First-principles data

1. ScRuPtZn [Pmmm]: r²SCAN permittivity at 633 nm (ε1) 9.4, permittivity at 633 nm (ε2) 23
2. beta-ferrous molybdate [C2/m]: r2SCAN+U electron mass (along b) 2.0 m_e, electron mass (at 8° from a) 16 m_e
3. PdGe4 [Ccce]: r²SCAN quadrupole coupling size (Ge) 9.85 MHz, highest NQR line (Ge) 1.60 MHz
4. Y3Si2O6Cl5 [C2/m]: r2SCAN shifted to the HSE06 gap refractive index at long wavelengths 1.72, electronic permittivity 2.97, refractive index at 589 nm 1.75, birefringence at long wavelengths 0.044, birefringence at 589 nm 0.049, Abbe number 46